Compound & Space group & Functional & Calculated E$_{g}$^dir [eV] \\
\hline
Cs$_{2}$KYCl$_{6}$ & Fm$\bar{3}$m & RS-DDH & 8.361 \\
CaInAlS$_{4}$ & Cmcm & B3LYP & 2.920 \\